Computed values

At the DFT-r2SCAN level, Ag4CdHgBr8 in Amm2 shows a strong-absorption onset (α = 10 μm⁻¹) of 3.198 eV, a reflectance (589 nm) of 13.78 %, a real refractive index (589 nm) of 2.162, an extinction coefficient at 589 nm of 0.176, a real refractive index (193 nm) of 2.185 and an extinction coefficient at 193 nm of 0.561.

According to MACE-MPA-0+D3(BJ) (machine-learned potential), HfMnIrGe in F-43m has a vL (polycrystal) of 4.128 km s⁻¹, a transverse wave speed cT in a polycrystalline solid of 1.511 km s⁻¹ and a Debye temperature ΘD from the average sound velocity of 207.0 K.

At the PBEsol+SOC level, OsLa2LiO6 in No. 14 shows a net magnetic moment μ of 0.27 μB/atom.

According to DFT (LDA), PtAgSr6 in No. 147 has a density of states N(E) averaged over approximately EF ± 0.4 eV of 0.620 states/eV per atom.